Within r²SCAN+U shifted to the HSE06 gap, CoSnF6 (R-3) is found to have an onset of direct absorption at 1 per μm of 5.34 eV, a computed onset above band gap of 1.16 eV, an onset of direct absorption at 10 per μm of 6.55 eV, a direct absorption at 589 nm of 0.00 per μm and an efficiency of an ideal solar cell 0.5 μm thick by direct absorption of 0.0 %.